First-principles data

- Ni4AuGa3 in P4/mmm, neutral Ni-on-Ga antisite (site 2 of 3), 32-atom cell: r2SCAN+rVV10 mean density of states in a window of roughly ±0.4 eV centred on E_F 0.557 states/eV per atom